{"compound": "Ra4Hf3TiO12", "space_group": "P4/mmm, tetragonal", "method": "G0W0@r2SCAN", "G0W0 Fermi surface complexity factor for holes": 1.0, "assured G₀W₀ valence-band complexity factor": 0.9, "assured m*_DOS,h (G₀W₀) [m₀]": 1.60}
{"compound": "2H-aluminium nitride", "method": "G0W0@r2SCAN", "G0W0 Fermi surface complexity factor for holes": 2.4, "hole mass mh at the G_0W_0 level (min. over directions) [m₀]": 0.39, "G0W0 hole effective mass along the heaviest direction [m₀]": 3.54, "assured G₀W₀ valence-band complexity factor": 2.4, "assured m*_DOS,h (G₀W₀) [m₀]": 1.70}
{"compound": "ScAl3N4", "space_group": "Amm2", "method": "G0W0@r2SCAN", "G0W0 Fermi surface complexity factor for holes": 2.2, "hole mass mh at the G_0W_0 level (min. over directions) [m₀]": 2.25, "G0W0 hole effective mass along the heaviest direction [m₀]": 14.6, "assured G₀W₀ valence-band complexity factor": 2.1, "assured m*_DOS,h (G₀W₀) [m₀]": 6.11}
{"compound": "ordered BeTe0.5Se0.5", "space_group": "I-42d, tetragonal", "method": "G0W0@r2SCAN", "G0W0 Fermi surface complexity factor for holes": 1.0, "hole mass mh at the G_0W_0 level (min. over directions) [m₀]": 0.50, "G0W0 hole effective mass along the heaviest direction [m₀]": 0.57, "assured G₀W₀ valence-band complexity factor": 1.0, "assured m*_DOS,h (G₀W₀) [m₀]": 0.54}
{"compound": "TlAcO3", "space_group": "P21/m", "method": "G0W0@r2SCAN", "G0W0 Fermi surface complexity factor for holes": 3.2, "hole mass mh at the G_0W_0 level (min. over directions) [m₀]": 1.47, "G0W0 hole effective mass along the heaviest direction [m₀]": 18.1, "assured G₀W₀ valence-band complexity factor": 3.2, "assured m*_DOS,h (G₀W₀) [m₀]": 4.45}
{"compound": "Ca4BiI5", "space_group": "C2/m, monoclinic", "method": "G0W0@r2SCAN", "G0W0 Fermi surface complexity factor for holes": 2.5, "hole mass mh at the G_0W_0 level (min. over directions) [m₀]": 0.26, "G0W0 hole effective mass along the heaviest direction [m₀]": 6.32, "assured G₀W₀ valence-band complexity factor": 2.5, "assured m*_DOS,h (G₀W₀) [m₀]": 1.22}
{"compound": "Ag4HgGe2S7", "space_group": "Cc, monoclinic", "method": "G0W0@r2SCAN", "G0W0 Fermi surface complexity factor for holes": 2.0, "hole mass mh at the G_0W_0 level (min. over directions) [m₀]": 0.90, "G0W0 hole effective mass along the heaviest direction [m₀]": 5.97, "assured G₀W₀ valence-band complexity factor": 1.4, "assured m*_DOS,h (G₀W₀) [m₀]": 2.08}
{"compound": "Bi2WO6", "space_group": "Aea2", "method": "G0W0@r2SCAN", "G0W0 Fermi surface complexity factor for holes": 1.0, "hole mass mh at the G_0W_0 level (min. over directions) [m₀]": 1.90, "G0W0 hole effective mass along the heaviest direction [m₀]": 6.98, "assured G₀W₀ valence-band complexity factor": 1.0, "assured m*_DOS,h (G₀W₀) [m₀]": 3.52}